DFT results

TaNbCrFe (space group P4mm) by PBEsol -> net moment 0.1 μB per atom